With rev-vdW-DF2, we obtain for orthorhombic B2InN3 in Fmm2, orthorhombic a lattice parameter a of 6.316 Å, a unit cell dimension b of 8.512 Å, a lattice parameter c of 4.898 Å, a density of 4.501 g/cm3 and an average nearest-neighbor distance of 1.565 Å.
Calculations on cubic Ca3NSb in Pm-3m, cubic with PBE0@PBE yield a computed band gap Eg of 1.98 eV.
With DFT-PBE, we obtain for trigonal AgCo2 in P-3m1, trigonal a density of 9.379 g/cm3, an average nearest-neighbor distance of 2.487 Å, a lattice parameter a of 2.658 Å, a lattice parameter c of 6.533 Å and an average distance from the Ag site to its 12 nearest neighbors of 2.729 Å.
Calculations on orthorhombic NbO6Pb2Sc in Amm2, orthorhombic (-3% biaxial strain in the (100) plane) with MACE-MPA-0 (machine-learned potential) yield a volume of 14.0 Å³/atom.
With SevenNet-0 (machine-learned potential), we obtain for tetragonal AgTh2 in I4/mcm, tetragonal (remark: without LO-TO splitting) a maximum zone-center phonon frequency (no LO-TO splitting) of 134 1/cm.
With DFT-PBE, we obtain for CaTaO3 in I4/mcm a density of electronic states g(E) within roughly 0.2 eV on either side of the Fermi level of 0.292 states/eV per atom.
Calculations on Al4As3Sb in Amm2 with PBE+D3 yield a reciprocal of the direction-averaged inverse hole effective mass of 0.220 m0, a shear modulus (VRH average) of 37.81 GPa, an E_Hill of 94.73 GPa, a polycrystalline Poisson's ratio ν (Hill average) of 0.253 and a Vickers hardness HV from an empirical formula of 5.709 GPa.
With DFT (LDA), we obtain for YSc2In3N6 in C2/m (+1.6% uniaxial strain along [010]) (remark: doubtful: the gap is so narrow that the bands may be crossed or inverted) a computed min. direct gap of 0.392 eV.
Calculations on 2H graphite (C) (+1.12% shear strain between [1-100] and [11-20]) with r2SCAN+rVV10 (remark: without LO-TO splitting) yield a maximum zone-center phonon frequency (no LO-TO splitting) of 1611 1/cm. When unstrained C (graphite, P63/mmc) is measured, the highest zone-centre phonon is 1588 cm⁻¹ (E2u intralayer mode, IR active, infrared reflectance).
Calculations on NaCl-type BrNa (-3.6% biaxial strain in the (001) plane, other dimensions held) with LAK yield a me* of 0.33 m0.
With DFT-PBEsol, we obtain for trigonal Pt2Ru3 in P-3m1, trigonal a density of electronic states g(E) within roughly 0.2 eV on either side of the Fermi level of 1.413 states/eV per atom.
With DFT-PBE, we obtain for tetragonal CoFe2Rh in P4/mmm, tetragonal (+1.12% shear strain between [100] and [001]) a density of electronic states g(E) within roughly 0.2 eV on either side of the Fermi level of 0.803 states/eV per atom, an average band velocity magnitude at EF of 2.955 10⁵ m/s, a near-EF spin polarization of -65.76 % and a largest local spin magnetic moment μ_spin of 2.952 μB.